Formula, Space group, Functional, Bulk modulus [GPa]
Mg6InAl, P4/mmm, PET-MAD-S 1.6 (machine-learned potential), 44
Lu₆Zn₅Si, Cmmm, MACE-MPA-0 (machine-learned potential), 65